Computed values

We ran PBEsol on diffusion of the pair of substitutional Cl and a vacancy on Si sites in bulk tetragonal WSi2 (remark: the same calculation in r2SCAN missed its lab check) and found that its migration barrier E_m is 1.37 eV.